Simulation summary

According to harmonic transition-state theory on optB88-vdW//rev-vdW-DF2, the conversion of adsorbed Ir(acac)(CO)2 into Ir(CH3C(O)CC(CH3)O)(CO)2* and H* on Ir(211) pre-covered with 7.7 O atoms nm⁻² (1.82 nm² cell, acac: acetylacetonate) (remark: the same calculation in rev-vdW-DF2 missed its lab check on clean surfaces' barriers; an adsorbed state may be short-lived; it may split as it lands; may be too fast, as any rise to the separated fragments isn't counted) has a log10 of the forward rate constant in s⁻¹ (200 °C) of 1.9, a log10 of the forward rate constant in s⁻¹ (300 °C) of 4.0 and a log10 of the forward rate constant in s⁻¹ (400 °C) of 5.4.